{"formula": "Ca₁₁La₃Sm₂O₁₄", "sg": "P4mm", "case": "compare: mixture", "xc": "RPBE", "remark": "4f moments left out", "maximum local magnetic moment (RPBE) [Bohr magnetons]": 0.09}